First-principles data

amorphous SiO2 with 4.1 OH per nm², reaction [CHO2]* + HfCp(NMe2)3 → NMe2* + [CHO2]Hf(C5H5)(NMe2)2 (HfCp(NMe2)3 = (cyclopentadienyl)tris(dimethylamido)hafnium) at a full inhibitor layer of HCOOH (bound by HCOOH + OH* → CHO2* + H2O; 4.1 per nm²), less one molecule per cell,, 1.45 nm² cell, gas at 10 Pa | transition-state theory on ωB97M-V//r²SCAN+rVV10 (remark: not checked against measurements; from a constrained structure, not a true saddle; one patch of a glass that a learned potential made; the slab has a lower form; with estimated vibrations) | log k (base 10, k in s⁻¹) for the surface reaction from the adsorbed state at 250 °C: 3.4
amorphous Al2O3 with 7.2 OH per nm², reaction Mo(CO)6 → Mo(CO)5* + CO at a full inhibitor layer of ethanol (bound by EtOH + OH* → C2H5O* + H2O; 5.4 per nm²), less one molecule per cell,, 1.11 nm² cell, gas at 10 Pa | transition-state theory on optB88-vdW//r²SCAN+rVV10 (remark: not checked against measurements; an unconfirmed saddle; one patch of a glass that a learned potential made; the slab has a lower form; with estimated vibrations) | log k (base 10, k in s⁻¹) for the surface reaction from the adsorbed state at 250 °C: -17.5
a-HfO2 (6.7 OH/nm²), reaction MoO2Cl2 → MoO2Cl* + Cl* at a full inhibitor layer of acetylacetone (enol) (bound by Hacac + OH* → C5H7O2* + H2O; 3.3 per nm²), less one molecule per cell,, 10 Pa gas pressure, 1.19 nm² cell | transition-state theory on rev-vdW-DF2//r²SCAN+rVV10 (remark: not checked against measurements; from a constrained structure, not a true saddle; one patch of a glass that a learned potential made; the top may be a constrained point on the way into the layer; with estimated vibrations) | log k (base 10, k in s⁻¹) for the surface reaction from the adsorbed state at 400 °C: 3.2
bare W(110) surface, reaction Mo(NtBu)2(NMe2)2 → Mo(NtBu)2(NMe2)* + NMe2* (Mo(NtBu)2(NMe2)2 = bis(tert-butylimido)bis(dimethylamido)molybdenum) at a full inhibitor layer of aniline (bound by aniline → C6H6N* + ½ H2; 2.0 per nm²), 10 Pa gas pressure, 1.48 nm² cell | transition-state theory on rev-vdW-DF2//r²SCAN+rVV10 (remark: not checked against measurements; an unconfirmed saddle; with estimated vibrations) | log k (base 10, k in s⁻¹) for the surface reaction from the adsorbed state at 250 °C: -1.5
model native oxide of Mo: a-MoO3, 4.1 OH nm⁻², reaction AcOH → OAc* + H* (by O-H scission; AcOH = acetic acid), 10 Pa gas pressure, 1.46 nm² cell | transition-state theory on ωB97M-V//r²SCAN+rVV10 (remark: r2SCAN+rVV10 missed its lab check on sticking probabilities; a lower path may exist; one patch of a glass that a learned potential made; with estimated vibrations) | log k (base 10, k in s⁻¹) for the surface reaction from the adsorbed state at 250 °C: 6.8
a-Si3N4 with 4.3 NH2/nm² and 4.3 NH/nm², reaction N-H* + Ru(chd)(CO)3 → N-Ru(CO)3(chd·H)* (Ru(chd)(CO)3 = tricarbonyl(1,3-cyclohexadiene)ruthenium), 10 Pa gas pressure, 1.16 nm² cell | transition-state theory on HSE06-D3(BJ)//r²SCAN+rVV10 (remark: r2SCAN+rVV10 missed its lab check on sticking probabilities; a lower path may exist; its edge-sharing tetrahedra may be unusually reactive; one patch of a glass that a learned potential made; the slab has a lower form; with estimated vibrations) | log k (base 10, k in s⁻¹) for the surface reaction from the adsorbed state at 250 °C: -9.2
bare Ru(0001), reaction [C5H14NSi]* + AlCl3 → Cl* + [C5H14NSi]AlCl2* at a full inhibitor layer of (dimethylamino)trimethylsilane (bound by SiMe3(NMe2) → SiC5H14N* + ½ H2; 1.9 per nm²), 1.57 nm² cell, gas at 10 Pa | transition-state theory on rev-vdW-DF2//r²SCAN+rVV10 (remark: not checked against measurements; from a constrained structure, not a true saddle; with estimated vibrations) | log k (base 10, k in s⁻¹) for the surface reaction from the adsorbed state at 250 °C: -4.6